Computed values

With RPBE at r2SCAN's lattice, we obtain for Al_Hf in HfZrO4 (Pc) (polar orthorhombic phase, Hf and Zr in alternate (001) planes, charge -1, C1 symmetry) an Al–O separation averaged over 3 neighbours of the defect's aluminum atom (96-site supercell, single-k-point sampling) of 1.933 angstrom.